Simulation summary

Ga₆NP₅ in P3m1, V_Ga× defect (site 3 of 6), 48-atom cell | r²SCAN+rVV10 (remark: doubtful: the moment doesn't fit the electron count, so bands are partly filled on this k-mesh) | total spin moment m_s of the cell: 1.141 Bohr magnetons | maximum local spin moment: 0.388 Bohr magnetons
VTe₂H in R3m, Va_H× defect, 28-atom cell | DFT-LDA | total spin moment m_s of the cell: 0.992 Bohr magnetons | maximum local spin moment: 0.275 Bohr magnetons